{"formula": "orthorhombic PtSnSe", "sg": "Pca21, no. 29", "case": "V_Sn, growth conditions giving the lowest defect formation energy", "xc": "r2SCAN with HSE06 band edges", "formation energy with Fermi level in mid gap [eV]": 1.69}
{"formula": "orthorhombic Zr3O3N2", "sg": "Cmcm, no. 63", "case": "V_O, at (0, 0.04, 0.12), Wyckoff 8f, defect E_form minimized over allowed chemical potentials", "xc": "r2SCAN with HSE06 band edges", "remark": "further charges may be stable", "formation energy with Fermi level in mid gap [eV]": 1.26}